Calculated properties

Calculations on Mn3Pd12Si (P4/mmm) with DFT (r2SCAN) yield a magnetisation μ_0M of 0.73 T and a P(E_F) of -24 %.
Calculations on Fr2LaF6 (P-62m) with DFT (r2SCAN) yield a magnetisation μ_0M of 0.063 T and a P(E_F) of -100 %.
Calculations on EuPS₃ (P2₁/c, No. 14) with DFT (r2SCAN) yield a magnetisation μ_0M of 0.70 T.
With DFT (r2SCAN), we obtain for the cesium sodium barium fluoride Cs₂Na₂BaF₇ (C2/m, No. 12) a magnetisation μ_0M of 0.053 T and a P(E_F) of -68 %.
With r2SCAN+rVV10, we obtain for La₅Si₂Bi₂ (Cmce, No. 64) a magnetisation μ_0M of 0.094 T and a P(E_F) of 8 %.
Calculations on C₈H₁₆Cl₂CuHg₂N₈ (P1̄, No. 2) with r2SCAN+rVV10 yield a magnetisation μ_0M of 0.027 T.
With DFT (r2SCAN), we obtain for the barium nickel sulfide Ba₆Ni₂₅S₂₇ (Pm3̄m, No. 221) a magnetisation μ_0M of 0.010 T and a P(E_F) of -1 %.
With r2SCAN+U, we obtain for the strontium lutetium chromium oxide Sr₂LuCrO₆ (C2/m, No. 12) a magnetisation μ_0M of 0.092 T.
Calculations on the Sc-Zr-Ru-Bi compound Sc₃Zr₃RuBi₂ (P6̄2m, No. 189) with DFT (r2SCAN) yield a magnetisation μ_0M of 0.098 T and a P(E_F) of -5 %.
With DFT (r2SCAN), we obtain for the V-Mn-Fe compound V₂MnFe (Fm3̄m, No. 225) a magnetisation μ_0M of 0.22 T and a P(E_F) of 54 %.
Calculations on the cesium barium uranium selenide Cs₂BaUSe₄ (P2/m, No. 10) with r2SCAN+rVV10 yield a magnetisation μ_0M of 0.080 T.
Calculations on RbGdP₄O₁₂ (P2₁/c, No. 14) with DFT (r2SCAN) yield a magnetisation μ_0M of 0.33 T.
With r2SCAN+U, we obtain for the iron titanium oxide Fe₄Ti₂O₉ (P1, No. 1) a magnetisation μ_0M of 0.37 T.
Calculations on Sr2AmTaO6 (P21/c) with DFT (r2SCAN) yield a magnetisation μ_0M of 0.48 T.
With DFT (r2SCAN), we obtain for the Mg-Co compound Mg₂Co (Fddd, No. 70) a magnetisation μ_0M of 0.25 T and a P(E_F) of 24 %.
Calculations on the scandium tin nitride Sc₉Sn₃N₂ (P3̄m1, No. 164) with DFT (r2SCAN) yield a magnetisation μ_0M of 0.17 T and a P(E_F) of -4 %.